tetragonal lanthanum oxybromide (001) on hexagonal titanium(0001)
functional: r²SCAN+rVV10
remark: this method missed its lab check
ion-clamped dielectric constant of the film perpendicular to its plane: 4.26

cubic strontium fluoride (110) on tetragonal titanium aluminide (110)
functional: r²SCAN+rVV10
remark: this method missed its lab check
ion-clamped dielectric constant of the film perpendicular to its plane: 2.18

tetragonal lanthanum oxychloride (001) on cubic copper(100)
functional: r²SCAN+rVV10
remark: this method missed its lab check
ion-clamped dielectric constant of the film perpendicular to its plane: 3.95

orthorhombic ScAlN2(110) on hexagonal ruthenium(10-11)
functional: r²SCAN+rVV10
remark: this method missed its lab check
ion-clamped dielectric constant of the film perpendicular to its plane: 5.37

tetragonal zirconia(001) on orthorhombic SRO(101)
functional: r²SCAN+rVV10
remark: this method missed its lab check
ion-clamped dielectric constant of the film perpendicular to its plane: 4.70

cubic lutetium oxide (110) on cubic ruthenium aluminide (110)
functional: r²SCAN+rVV10
remark: this method missed its lab check
ion-clamped dielectric constant of the film perpendicular to its plane: 3.93

rhombohedral gallium oxide (0001) on hexagonal tungsten carbide (11-20)
functional: r²SCAN+rVV10
remark: this method missed its lab check
ion-clamped dielectric constant of the film perpendicular to its plane: 3.95

cubic lanthanum hafnate (110) on hexagonal titanium(0001)
functional: r²SCAN+rVV10
remark: this method missed its lab check
ion-clamped dielectric constant of the film perpendicular to its plane: 4.34

cubic carbon(100) on hexagonal tungsten carbide (10-10)
functional: r²SCAN+rVV10
remark: this method missed its lab check
ion-clamped dielectric constant of the film perpendicular to its plane: 5.80

orthorhombic strontium zirconate (010) on cubic iron(100)
functional: r²SCAN+rVV10
remark: this method missed its lab check
ion-clamped dielectric constant of the film perpendicular to its plane: 4.25

cubic strontium titanate (110) (distorted by relaxation) on tetragonal ruthenium dioxide (100)
functional: r²SCAN+rVV10
remark: this method missed its lab check
ion-clamped dielectric constant of the film perpendicular to its plane: 5.53

cubic lanthanum hafnate (110) on cubic nickel disilicide (110)
functional: r²SCAN+rVV10
remark: this method missed its lab check
ion-clamped dielectric constant of the film perpendicular to its plane: 4.34

orthorhombic disilicon dinitride oxide (010) on phosphorene, which rearranged
functional: r²SCAN+rVV10
remark: this method missed its lab check
ion-clamped dielectric constant of the film perpendicular to its plane: 3.27

trigonal magnesium hydroxide (0001) on cubic aluminum(111)
functional: r²SCAN+rVV10
remark: this method missed its lab check
ion-clamped dielectric constant of the film perpendicular to its plane: 2.55

cubic zirconia(110) (distorted by relaxation) on cubic iron(110)
functional: r²SCAN+rVV10
remark: this method missed its lab check
ion-clamped dielectric constant of the film perpendicular to its plane: 5.02

monoclinic alumina(100) on hexagonal tungsten mononitride (10-10)
functional: r²SCAN+rVV10
remark: this method missed its lab check
ion-clamped dielectric constant of the film perpendicular to its plane: 3.02

P-3m1 Ca(OH)2(0001) on Fm-3m TiN(100)
functional: r²SCAN+rVV10
remark: this method missed its lab check
ion-clamped dielectric constant of the film perpendicular to its plane: 2.49

R-3m YOF(0001) on Fm-3m Pt(100)
functional: r²SCAN+rVV10
remark: this method missed its lab check
ion-clamped dielectric constant of the film perpendicular to its plane: 3.11

silica(001) [I-42d] (distorted by relaxation) on tetragonal tungsten disilicide (001)
functional: r²SCAN+rVV10
remark: this method missed its lab check
ion-clamped dielectric constant of the film perpendicular to its plane: 2.25

cubic carbon(100) on cubic vanadium nitride (100)
functional: r²SCAN+rVV10
remark: carriers leaked into the film; this method missed its lab check
ion-clamped dielectric constant of the film perpendicular to its plane: 5.82

tetragonal zirconium silicate (110) on cubic titanium carbide (100)
functional: r²SCAN+rVV10
remark: this method missed its lab check
ion-clamped dielectric constant of the film perpendicular to its plane: 3.83

orthorhombic strontium zirconate (001) on 1L-WSe2
functional: r²SCAN+rVV10
remark: this method missed its lab check
ion-clamped dielectric constant of the film perpendicular to its plane: 4.28

Pnma LaScO3(001) on Fm-3m Au(110)
functional: r²SCAN+rVV10
remark: this method missed its lab check
ion-clamped dielectric constant of the film perpendicular to its plane: 4.73

P42/nmc HfO2(001), distorted by relaxation, on Fm-3m TiC(100)
functional: r²SCAN+rVV10
remark: this method missed its lab check
ion-clamped dielectric constant of the film perpendicular to its plane: 4.60

orthorhombic yttrium fluoride (111) on cubic rhodium(110)
functional: r²SCAN+rVV10
remark: this method missed its lab check
ion-clamped dielectric constant of the film perpendicular to its plane: 2.57

tetragonal hafnium oxide (001) (distorted by relaxation) on tungsten(100) [Im-3m]
functional: r²SCAN+rVV10
remark: this method missed its lab check
ion-clamped dielectric constant of the film perpendicular to its plane: 4.59

tetragonal hafnium oxide (101) on hexagonal cobalt(0001)
functional: r²SCAN+rVV10
remark: this method missed its lab check
ion-clamped dielectric constant of the film perpendicular to its plane: 4.77

orthorhombic yttrium scandate (001) on cubic iron(110)
functional: r²SCAN+rVV10
remark: this method missed its lab check
ion-clamped dielectric constant of the film perpendicular to its plane: 4.44

titanium dioxide (101) [P42/mnm] on cubic rhodium(111)
functional: r²SCAN+rVV10
remark: this method missed its lab check
ion-clamped dielectric constant of the film perpendicular to its plane: 7.46

epitaxial strontium hafnate on germanium(100), with 4 added O atoms
functional: r²SCAN+rVV10
remark: not checked against measurements
ion-clamped dielectric constant of the film perpendicular to its plane: 4.22

orthorhombic lanthanum lutetium oxide (100) on cubic platinum(100)
functional: r²SCAN+rVV10
remark: this method missed its lab check
ion-clamped dielectric constant of the film perpendicular to its plane: 4.44

R-3m YOF(0001) on Fm-3m ZrN(100)
functional: r²SCAN+rVV10
remark: carriers leaked into the film; this method missed its lab check
ion-clamped dielectric constant of the film perpendicular to its plane: 3.11